First-principles data

Compound	Case	Method	Remark	Result
clean NiSi(010) surface (indexed in Pnma with b as the shortest axis)	surface Si atom (bonded to 4 Ni and Si, and to Si of the adsorbate; 0.1 Å above the adsorbate-free surface's top heavy atom; one of 2 alike) beside reacted SiI4 (split into I2Si (on Ni and Si) and 2 × I (on Ni and Si)), coverage 0.89 per nm²	r²SCAN ΔSCF on r²SCAN+rVV10 geometries	its lab check passed, but had no case like this; the thin slab distorts; the surface is metastable, as it has a lower form; other products may be lower	Si 2p3/2 binding energy (referenced to the Fermi level, calibrated to one measured line) 99.04 eV; ΔBE(Si 2p3/2) vs. the substrate peak -0.52 eV; Si 2p3/2 BE shift from the substrate line (initial-state part only) -0.52 eV; final-state (screening) contribution to the Si 2p3/2 binding energy shift from the substrate line 0.00 eV
bare Si(100), with buckled dimers (p(2×2))	surface Si atom (bonded to 3 Si, and to Cl of the adsorbate; 0.5 Å below the adsorbate-free surface's top heavy atom) beside intact adsorbed SiMe3Cl, coverage 0.85 per nm²	HSE06 ΔSCF on r²SCAN+rVV10 geometries	its lab check passed, but had no case like this; at best metastable, as a reacted form is lower	Si 2p3/2 binding energy (referenced to the vacuum level of the adsorbate-free surface, calibrated to one measured line) 105.21 eV; ΔBE(Si 2p3/2) vs. the substrate peak 0.91 eV